DFT results

r2SCAN+rVV10 predicts that the reaction Al(CO)2* + 3 F* → Al vacancy + AlF3(CO)2(g) at a top Al atom (originally bonded to 5 F) on amorphous form of AlF₃ (A = 1.39 nm² per surface cell) (remark: not checked against measurements; a state may be metastable; one site of one small amorphous model) has an E_des(etch product) of 3.25 eV.